Computed values

monoclinic HfO2 (P21/c), C-H pair (C_O–H_i), O site with 3 Hf ligands, mean bond length 2.08 Å, net spin moment 0 μB when the charge is +1 and 1 μB when it is 0 by HSE06 hybrid DFT (remark: it has rearranged away from the named sites; a lower electronic state was found; one charge is never the lowest (negative U); such energies were too low in their lab check) -> E_abs for electron photoemission to the conduction band from q = 0 (vertical) 4.91 eV